Calculated properties

| Compound | Symmetry | Case | Theory | Result |
|---|---|---|---|---|
| ordered W₀.₂₅Mo₀.₇₅S₂ | Pmm2, #25 | on the lattice of WMo3Se8 | rev-vdW-DF2 | mean nearest-neighbour distance 2.444 Å; average distance from the S site to its 3 nearest neighbors 2.446 Å |
| B2 MgSc | Pm3̄m, #221 | - | PBEsol | volume per atom 23 A^3/atom |